| crystal | symmetry | system | theory | DOS within ~0.4 eV of EF [states/eV per atom] |
|---|---|---|---|---|
| ScTaRu | Pmmm | on the lattice of HfScRu | DFT (r2SCAN) | 0.740 |